| Crystal | Symmetry | Functional | Remark | Onset of direct absorption at 1 per μm [eV] | Calculated onset above band gap [eV] | Onset of direct absorption at 10 per μm [eV] | Direct absorption at 589 nm [per μm] | Efficiency of an ideal solar cell 0.5 μm thick by direct absorption [%] |
|---|---|---|---|---|---|---|---|---|
| CsCdAuSe2 | No. 67 | r2SCAN+rVV10 shifted to the HSE06 gap | - | 3.19 | 0.46 | 3.59 | 0.00 | 2.4 |
| C10H11NO3S | P-1 | r2SCAN+rVV10 shifted to the HSE06 gap | - | 4.60 | 0.11 | 4.73 | 0.00 | 0.0 |
| AgAl(SeO3)2 | Pna21 | r2SCAN shifted to the HSE06 gap | - | 5.10 | 0.35 | 5.36 | 0.00 | 0.0 |
| CaVSi4O11 | No. 33 | r2SCAN+U shifted to the HSE06 gap | - | 6.78 | 1.96 | 6.82 | 0.00 | 0.0 |
| La2MgS4 | I-42d | r2SCAN shifted to the HSE06 gap | - | 3.19 | 0.21 | 3.63 | 0.00 | 2.9 |
| Cs3Hg2F7 | I4/mmm | r2SCAN shifted to the HSE06 gap | - | 4.84 | 1.75 | 5.15 | 0.00 | 0.0 |
| C2H9AgN2O2 | No. 14 | r2SCAN+rVV10 shifted to the HSE06 gap | - | 5.36 | 0.84 | 5.47 | 0.00 | 0.0 |
| barium orthothiophosphate | No. 164 | r2SCAN+rVV10 shifted to the HSE06 gap | - | 3.70 | 0.71 | 4.37 | 0.00 | 0.6 |
| MgIn2TiO6 | R3 | r2SCAN shifted to the HSE06 gap | - | 4.40 | 0.06 | 4.77 | 0.00 | 0.0 |
| RbUOBr4 | No. 12 | r2SCAN+rVV10 shifted to the HSE06 gap | - | 4.00 | 0.82 | 4.08 | 0.00 | 0.2 |
| Pb2ZnO2Cl2 | No. 12 | r2SCAN+rVV10 shifted to the HSE06 gap | - | 3.69 | 0.15 | 4.72 | 0.00 | 0.5 |
| CsCuBe2F8 | No. 148 | r2SCAN shifted to the HSE06 gap | - | 3.25 | 0.01 | 3.27 | 0.00 | 2.4 |
| Al2(B3O7)(OH) | No. 62 | r2SCAN shifted to the HSE06 gap | - | 7.81 | 0.55 | 8.84 | 0.00 | 0.0 |
| C15H12N2O4 | No. 2 | r2SCAN+rVV10 shifted to the HSE06 gap | - | 2.82 | 0.02 | 3.63 | 0.00 | 5.2 |
| KUO2(NO3)3 | C2/c | r2SCAN shifted to the HSE06 gap | - | 4.79 | 0.00 | 5.35 | 0.00 | 0.0 |
| LiYCl4 | No. 88 | r2SCAN shifted to the HSE06 gap | - | 5.97 | 0.04 | 6.21 | 0.00 | 0.0 |
| Sr2OBr2 | No. 72 | r2SCAN+rVV10 shifted to the HSE06 gap | - | 4.99 | 0.21 | 6.19 | 0.00 | 0.0 |
| Rb2KCaF5 | No. 123 | r2SCAN shifted to the HSE06 gap | - | 7.46 | 0.06 | 9.34 | 0.00 | 0.0 |
| K6Te2Se | Immm | r2SCAN+rVV10 shifted to the HSE06 gap | - | 3.07 | 0.14 | 3.74 | 0.00 | 4.0 |
| PbC10N2H8Br2 | No. 12 | r2SCAN+rVV10 shifted to the HSE06 gap | - | 3.20 | 0.18 | 4.26 | 0.00 | 1.6 |
| Na2ErYS4 | No. 10 | r2SCAN shifted to the HSE06 gap | 4f levels left out | 4.09 | 0.84 | 4.14 | 0.00 | 0.0 |
| C7H2Br2FN | No. 14 | r2SCAN+rVV10 shifted to the HSE06 gap | - | 4.16 | 0.01 | 4.36 | 0.00 | 0.0 |
| Li2VF4 | No. 74 | r2SCAN+U shifted to the HSE06 gap | - | 5.72 | 1.25 | 5.85 | 0.00 | 0.0 |
| SrCaSeS | No. 160 | r2SCAN+rVV10 shifted to the HSE06 gap | - | 3.85 | 0.75 | 3.99 | 0.00 | 0.1 |